Computed values

When H at the coherent twin boundary of a Σ3 (111)[1-10] symmetric tilt bicrystal of fcc Al (solute coverage 1.21 atoms/nm²) is calculated with r2SCAN (remark: this method missed its lab check; the solute's site lies off the boundary plane), the solute segregation energy from its most stable site in bulk Al to the most favourable segregation site (negative for exothermic segregation) is -0.03 eV.